First-principles data

Crystal  Case  Theory  off-centre shift of manganese relative to the lattice site [Å]
4H-carborundum  substitutional Mn on the C site, polytype 4H, k site, charge state +2, 3 unpaired e⁻, off-site relaxation to Mn_i-V_C-like configuration  DFT-r2SCAN  1.43